According to r2SCAN, silicon at the Σ5 (210)[001] symmetric tilt grain boundary in fcc copper (Γ = 1/0.86 atoms/nm²) (remark: this method missed its lab check) has an energy change on moving the solute from a substitutional site in bulk Cu to the most stable segregation site of -0.38 eV.